First-principles data

Within SevenNet-0 (machine-learned potential), hexagonal Ni2PdCo (11-20) [P-6m2, #187] (slab thickness = 3.8 Å) is found to have a surface energy of 1.94 J/m2.

monoclinic BiLaO2Se (110) [P2_1/m, #11] (slab thickness = 10.3 Å) was studied in HSE12s (remark: doubtful: it includes the strain energy of another functional's geometry), where its surface energy equals 0.54 J/m2.

trigonal MgKSbCl6 (11-20) [P312, #149] (slab thickness = 6.7 Å) was studied in SCAN+rVV10 (remark: doubtful: it includes the strain energy of another functional's geometry), where its surface energy equals 0.20 J/m2.

tetragonal InPt2Sc (110) [P4/mmm, #123] (slab thickness = 7.3 Å) was studied in HSE (remark: doubtful: it includes the strain energy of another functional's geometry), where its surface energy equals 1.00 J/m2.

rhombohedral Pd3S2 (10-11) [R32, #155] (slab thickness = 8.7 Å) was studied in HSE (remark: doubtful: it includes the strain energy of another functional's geometry), where its surface energy equals 0.48 J/m2.

tetragonal Tl2Pd (101) [I4/mcm, #140] (slab thickness = 10.9 Å) was studied in GGA-PBEsol, where its surface energy equals 0.62 J/m2.

The (100) surface of MgNiSn2 [Cmmm] (9.2 Å film) was studied in HSE (remark: doubtful: it includes the strain energy of another functional's geometry), where its surface energy equals 0.83 J/m2.

Within BEEF-vdW, orthorhombic CoLaC2 (110) [Amm2, #38] (slab thickness = 11.8 Å) (remark: doubtful: it includes the strain energy of another functional's geometry) is found to have a surface energy of 1.30 J/m2.

tetragonal Au2Zr (100) [I4/mmm, #139] (slab thickness = 3.5 Å) was studied in r²SCAN, where its surface energy equals 1.71 J/m2.

Within PET-MAD-S 1.6 (machine-learned potential), monoclinic RbO3 (010) [P2_1/c, #14] (slab thickness = 8.5 Å) is found to have a surface energy of 0.17 J/m2.

Within r²SCAN+SOC, the (100) surface of LaRuIrP2 [P4/nmm] (8.4 Å film) (remark: doubtful: it includes the strain energy of another functional's geometry) is found to have a surface energy of 1.48 J/m2.

Within MACE-MPA-0 (machine-learned potential), the (100) surface of ZrIrCu [Cmcm] (8.4 Å film) is found to have a surface energy of 1.77 J/m2.

Within r²SCAN, orthorhombic GaZn2LaGe (010) [Imm2, #44] (slab thickness = 6.4 Å) is found to have a surface energy of 0.97 J/m2.

Within PET-OMat-S (machine-learned potential), tetragonal RhCrTi2 (110) [P4/mmm, #123] (slab thickness = 4.2 Å) is found to have a surface energy of 2.07 J/m2.

The (100) surface of CaMgSb [I4/mmm] (4.4 Å film) was studied in DFT-LDA (remark: doubtful: it includes the strain energy of another functional's geometry), where its surface energy equals 0.91 J/m2.

Within r²SCAN, the (100) surface of CaPtAuAl2 [P4/nmm] (8.6 Å film) is found to have a surface energy of 1.13 J/m2.

monoclinic CoZr2Si2 (010) [C2/m, #12] (slab thickness = 7.7 Å) was studied in WC (remark: doubtful: it includes the strain energy of another functional's geometry), where its surface energy equals 2.69 J/m2.

Within MEAM (force field), monoclinic Ni7Pd5 (100) [C2/m, #12] (slab thickness = 17.5 Å) is found to have a surface energy of 1.61 J/m2.

Within r²SCAN, monoclinic MnIr2Te6 (010) [C2/m, #12] (slab thickness = 5.9 Å) is found to have a surface energy of 0.80 J/m2.

Within r²SCAN, orthorhombic VWO4 (100) [Pmn2_1, #31] (slab thickness = 4.2 Å) is found to have a surface energy of 1.63 J/m2.

Within GGA-PBEsol, tetragonal Au8Ge (110) [I4/mmm, #139] (slab thickness = 18.5 Å) is found to have a surface energy of 1.13 J/m2.

Within GGA-PBEsol, orthorhombic WTaO4 (100) [Pmn2_1, #31] (slab thickness = 5.5 Å) is found to have a surface energy of 1.33 J/m2.

monoclinic InZnMg3 (100) [C2/m, #12] (slab thickness = 10.0 Å) was studied in GGA-PBEsol, where its surface energy equals 0.68 J/m2.

Within MACE-MPA-0 (machine-learned potential), orthorhombic ordered Mg0.5Zn0.5O (100) [Pna2_1, #33] (slab thickness = 8.5 Å) is found to have a surface energy of 1.09 J/m2.